Computed values

zinc-blende GaAs (F-43m), N on As's site next to a vacancy of Ga, charge -2, spin 1/2, about C1 symmetry, nucleus: As with 4 Ga at 2.45 to 2.50 Å, 4.16 Å from the atom with the most spin by PBEsol on HSE06 geometries -> eQV_zz/h at the ⁷⁵As nucleus 11.9 MHz, Voronoi spin population of the atom 0.039 electrons
alpha-quartz SiO₂ (P3₂21), arsenic substituting for silicon next to phosphorus substituting for silicon, charge +1, spin 1/2, about C1 symmetry, nucleus: As with 4 O at 1.72 to 2.01 Å, part of the defect and with the most spin by r²SCAN on HSE06 geometries (remark: this charge is never the stable one) -> eQV_zz/h at the ⁷⁵As nucleus -102 MHz, Voronoi spin population of the atom 0.381 electrons
diamond cubic Si, arsenic at an interstitial site, charge 0, spin 1/2, about Cs symmetry, nucleus: As with 3 Si at 2.27 to 2.71 Å, part of the defect and with the most spin by PBEsol on HSE06 geometries -> eQV_zz/h at the ⁷⁵As nucleus 103 MHz, Voronoi spin population of the atom 0.292 electrons
4H-SiC (P6₃mc), arsenic substituting for silicon next to hydrogen at an interstitial site, 4H polytype, charge +1, spin 1/2, on the quasi-cubic site of Si, about Cs symmetry, nucleus: As with 3 C at 1.92 Å, part of the defect and with the most spin by PBEsol on HSE06 geometries (remark: this charge is never the stable one) -> eQV_zz/h at the ⁷⁵As nucleus 7.22 MHz, Voronoi spin population of the atom 0.318 electrons